Calculated properties

aqueous cleavage of the Si-O bond of Si(C3H7)(OH)2-OSiH3 (a cluster model of a low-k film or a silane's monolayer) by HF, 3 extra explicit H2O, [etchant] = 1 M, associative pathway by r2SCAN-D4/SMD//B3LYP-D4 (remark: this method missed its lab check; in ωB97M-V/SMD it lies below a neighboring minimum, so is no barrier from that side) -> ΔG(separated reactants → TS2) at 25 °C (H transfer) 45.9 kJ mol⁻¹, Gibbs energy ΔG of the Si–O bond-breaking transition state TS3 at 25 °C referenced to infinitely separated reactants 48.3 kJ mol⁻¹
Ge-H oxidation of GeH(GeH₃)F-H (Ge cluster model) by H₂O₂(aq), with 3 extra water molecules treated explicitly, 1 mol L⁻¹ etchant, oxidation via a multistep mechanism by ωB97M-V/C-PCM//B3LYP-D4 (remark: this method missed its lab check; probably too high, as this functional overestimates saddles with a long O-O bond) -> ΔG‡ of TS2 measured from the separated reactants at 25 °C (H–O formation with Ge–H and O–O scission) 153.7 kJ mol⁻¹
aqueous cleavage of the Si-O bond of Si(OSi(OH)3)F2-OSi(OH)3 (a cluster model of SiO2) by HF, 3 extra explicit H2O, [etchant] = 1 M, associative pathway by ωB97M-V/C-PCM//B3LYP-D4 (remark: this method missed its lab check; in ωB97M-V/SMD it lies below a neighboring minimum, so is no barrier from that side) -> ΔG(separated reactants → TS2) at 25 °C (H transfer) 29.4 kJ mol⁻¹
the aqueous oxidation of the Ge-Ge bond of Ge(OH)3-GeH3 (a cluster model of germanium) by HO2⁻, 3 further explicit waters, etchant at 1 mol/L, multistep oxidation by ωB97M-V/SMD//B3LYP-D4 (remark: this method missed its lab check; probably too high, as this functional overestimates saddles with a long O-O bond) -> Gibbs free energy change from the free reactants to the second transition state (Ge–O bond forms as the Ge–Ge and O–O bonds break, with 2 hydrogen transfers) at 25 °C 74.5 kJ mol⁻¹
acid-assisted Si–Cl hydrolysis of SiCl₂(OH)-Cl in water (acid: H₃O⁺), 3 extra explicit H2O, [etchant] = 1 M, associative pathway by LC-ωPBE-D3(BJ)/SMD//B3LYP-D4 (remark: this method missed its lab check; in ωB97M-V/SMD it lies below a neighboring minimum, so is no barrier from that side; probably too high, as the hydronium must stay beside the bond) -> ΔG(separated reactants → TS2) at 25 °C (H transfer) 67.0 kJ mol⁻¹
HF-induced splitting of Si(OH)F₂-OSiH₃ (SiO₂ model cluster) at its Si–O bond under aqueous conditions, 3 extra explicit H2O, [etchant] = 1 M, associative pathway by ωB97M-V/C-PCM//B3LYP-D4 (remark: this method missed its lab check; in ωB97M-V/SMD it lies below a neighboring minimum, so is no barrier from that side) -> ΔG(separated reactants → TS2) at 25 °C (H transfer) 33.8 kJ mol⁻¹
the aqueous cleavage of the Al-Sb bond of Al(OH)2(H2O)-SbH2 (a cluster model of AlSb) by acid hydrolysis with H3O⁺, 3 further explicit waters, etchant at 1 mol/L, hydrolysis by ωB97M-V/SMD//B3LYP-D4 (remark: this method missed its lab check; in ωB97M-V/SMD it lies below a neighboring minimum, so is no barrier from that side; includes the metal's uptake of water; the metal may hold too few waters) -> ΔG(separated reactants → TS2) at 25 °C (H transfer) 7.6 kJ mol⁻¹
cleavage of the Si–N bond by aqueous HF₂⁻ in the Si(CH₃)₂(NH₂)-NHSiH₃ cluster model of SiCN, 3 extra explicit H2O, [etchant] = 1 M, associative pathway by r2SCAN-D4/SMD//B3LYP-D4 (remark: this method missed its lab check; in ωB97M-V/SMD it lies below a neighboring minimum, so is no barrier from that side) -> Gibbs free energy of TS2 (2 H transfers) relative to the separated reactants at 25 °C 46.3 kJ mol⁻¹, G(TS3, Si-N breaking + H transfer) − G(separated reactants) at 25 °C 45.1 kJ mol⁻¹
aqueous Si–Si hydrolysis of the silicon model cluster Si(SiH₃)₃–SiH₃, microsolvated by 3 additional waters, in pure water, direct adduct-free channel by LC-ωPBE-D3(BJ)/SMD//B3LYP-D4 (remark: this method missed its lab check; in ωB97M-V/SMD it lies below a neighboring minimum, so is no barrier from that side) -> Gibbs free energy of TS2 (2 H transfers) relative to the separated reactants at 25 °C 148.7 kJ mol⁻¹
Si–O bond cleavage in Si(NHSiH₃)(OSiH₃)(OH)-OSiH₃ (silicon oxynitride cluster model) via acid hydrolysis with H₃O⁺ in water, 3 extra explicit H2O, [etchant] = 1 M, associative pathway by ωB97M-V/SMD//B3LYP-D4 (remark: this method missed its lab check; in ωB97M-V/SMD it lies below a neighboring minimum, so is no barrier from that side) -> ΔG(separated reactants → TS2) at 25 °C (H transfer) 41.0 kJ mol⁻¹
the aqueous oxidation of the Si-Sn bond of Si(OH)3-SnH3 (a cluster model of SiGeSn) by HO2⁻, 3 further explicit waters, etchant at 1 mol/L, multistep oxidation by LC-ωPBE-D3(BJ)/SMD//B3LYP-D4 (remark: this method missed its lab check; in ωB97M-V/SMD it lies below a neighboring minimum, so is no barrier from that side) -> TS2 free energy at 25 °C referenced to infinitely separated reactants (Sn-O bond making, Si-Sn and O-O bond breaking, H transfer) 18.5 kJ mol⁻¹
the aqueous cleavage of the Si-N bond of Si(NH2)2(OH)-NHSiH3 (a cluster model of silicon nitride) by HF with HCl, 3 further explicit waters, etchant at 1 mol/L, its parts already together, associative path by ωB97M-V/C-PCM//B3LYP-D4 (remark: this method missed its lab check; the vibrations don't confirm a saddle) -> Gibbs energy at 25 °C of the second transition state, where the silicon–oxygen bond forms, referenced to infinitely separated reactants -91.5 kJ mol⁻¹
aqueous Si–Si hydrolysis of the silicon model cluster Si(SiH₃)₂(OH)–SiH₃, 4 additional explicit water molecules, pure water, associative mechanism by LC-ωPBE-D3(BJ)/SMD//B3LYP-D4 (remark: this method missed its lab check; in ωB97M-V/SMD it lies below a neighboring minimum, so is no barrier from that side) -> ΔG(separated reactants → TS2) at 25 °C (H transfer) 104.6 kJ mol⁻¹, relative Gibbs energy of TS4 (2 H transfers, 25 °C, separated reactants taken as zero) 104.4 kJ mol⁻¹
Si–N bond cleavage in Si(OSiH₃)(NH₂)₂-NHSiH₃ (silicon oxynitride cluster model) via acid hydrolysis with H₃O⁺ in water, 3 extra explicit H2O, [etchant] = 1 M, associative pathway by ωB97M-V/C-PCM//B3LYP-D4 (remark: this method missed its lab check; in ωB97M-V/SMD it lies below a neighboring minimum, so is no barrier from that side) -> ΔG(separated reactants → TS2) at 25 °C (H transfer) -3.3 kJ mol⁻¹, Gibbs free energy of TS3 (2 H transfers) relative to the separated reactants at 25 °C -0.3 kJ mol⁻¹
breaking of the Si–N bond of Si(OH)₂-NH by a water molecule with the aid of H₃PO₄ in aqueous medium (silicon nitride modeled as the ring cluster Si(OH)₂NH(SiH₂NH)₂), 3 extra explicit H2O, [etchant] = 1 M, associative pathway by LC-ωPBE-D3(BJ)/SMD//B3LYP-D4 (remark: this method missed its lab check; in ωB97M-V/SMD it lies below a neighboring minimum, so is no barrier from that side) -> ΔG(separated reactants → TS2) at 25 °C (H transfer) 11.3 kJ mol⁻¹
the aqueous cleavage of the Si-O bond of Si(OSiH3)2(OH)-OSiH3 (a cluster model of SiO2) by water, 3 further explicit waters, in pure water, associative path by ωB97M-V/SMD//B3LYP-D4 (remark: this method missed its lab check; in ωB97M-V/SMD it lies below a neighboring minimum, so is no barrier from that side) -> ΔG(separated reactants → TS2) at 25 °C (H transfer) 77.4 kJ mol⁻¹, ΔG(TS3, H transfer) vs. separated reactants at 25 °C 74.6 kJ mol⁻¹
NH₂OH-induced Si-O bond rupture in the Si(OSiH₃)₃-OH cluster model of SiO₂ in aqueous media with the reagent's O as the donor atom, 3 extra explicit H2O, [etchant] = 1 M, associative pathway by ωB97M-V/SMD//B3LYP-D4 (remark: this method missed its lab check; in ωB97M-V/SMD it lies below a neighboring minimum, so is no barrier from that side) -> ΔG(separated reactants → TS2) at 25 °C (H transfer) 71.3 kJ mol⁻¹
aqueous cleavage of the B-O bond of [B(OH)F2-OSiH3]⁻ (a cluster model of borosilicate glass) by acid hydrolysis with H3O⁺, 3 more waters included explicitly, 1 mol dm⁻³ etchant, proceeds dissociatively by r2SCAN-D4/SMD//B3LYP-D4 (remark: this method missed its lab check; no saddle was found, so a constrained structure stands in for it) -> Gibbs energy at 25 °C of the second transition state, where the boron–oxygen bond forms, referenced to infinitely separated reactants 49.8 kJ mol⁻¹
B–N bond scission in B(OH)₂-NHSiH₃, a molecular model of SiBN, via acidic hydrolysis with H₃O⁺ in water, 3 extra explicit H2O, [etchant] = 1 M, associative pathway by r2SCAN-D4/SMD//B3LYP-D4 (remark: this method missed its lab check; in ωB97M-V/SMD it lies below a neighboring minimum, so is no barrier from that side) -> ΔG(separated reactants → TS2) at 25 °C (H transfer) 19.4 kJ mol⁻¹
aqueous oxidation of the Si-C bond of Si(OH)3-CH3 (a cluster model of a low-k organosilicate) by peracetic acid, with 3 extra water molecules treated explicitly, 1 mol L⁻¹ etchant, oxidation via a multistep mechanism by ωB97M-V/C-PCM//B3LYP-D4 (remark: this method missed its lab check; probably too high, as this functional overestimates saddles with a long O-O bond) -> Gibbs energy of the second transition state relative to the separated reactants (C-O forms, Si-C breaks, O-O breaks and H transfer, 25 °C) 171.7 kJ/mol
the aqueous oxidation of the Si-H bond of Si-H at a corner of a ten-atom cage cut from silicon and capped with H, as on a (111) face (a cluster model of silicon) by HO2⁻, 3 further explicit waters, etchant at 1 mol/L, multistep oxidation by ωB97M-V/C-PCM//B3LYP-D4 (remark: this method missed its lab check; probably too high, as this functional overestimates saddles with a long O-O bond) -> ΔG‡ of TS2 measured from the separated reactants at 25 °C (H–O formation with Si–H and O–O scission) 85.1 kJ mol⁻¹
the aqueous cleavage of the Si-O bond of Si(OH)F2-OSiH3 (a cluster model of SiO2) by water (helped by NH4⁺), 3 further explicit waters, etchant at 1 mol/L, associative path by ωB97M-V/C-PCM//B3LYP-D4 (remark: this method missed its lab check; in ωB97M-V/SMD it lies below a neighboring minimum, so is no barrier from that side) -> ΔG(separated reactants → TS2) at 25 °C (H transfer) 46.9 kJ mol⁻¹, ΔG(TS3, H transfer) vs. separated reactants at 25 °C 56.9 kJ mol⁻¹, ΔG(TS4) vs. separated reactants (Si–O cleavage, 25 °C) 57.8 kJ mol⁻¹
aqueous cleavage of the Si-N bond of Si(OSi(OH)3)(OH)2-NHSiH3 (a cluster model of nitride with silica on it) by acid hydrolysis with H3O⁺, 3 extra explicit H2O, [etchant] = 1 M, associative pathway by ωB97M-V/SMD//B3LYP-D4 (remark: this method missed its lab check; in ωB97M-V/SMD it lies below a neighboring minimum, so is no barrier from that side) -> ΔG(separated reactants → TS2) at 25 °C (H transfer) 28.4 kJ mol⁻¹
the aqueous cleavage of the Si-N bond of Si(OH)3-N(SiH3)2 (a cluster model of silicon nitride) by water (helped by NH4⁺), 3 further explicit waters, etchant at 1 mol/L, associative path by LC-ωPBE-D3(BJ)/SMD//B3LYP-D4 (remark: this method missed its lab check; in ωB97M-V/SMD it lies below a neighboring minimum, so is no barrier from that side) -> Gibbs free energy of TS2 (Si–N bond cleavage with 2 H transfers) relative to the separated reactants at 25 °C 82.0 kJ mol⁻¹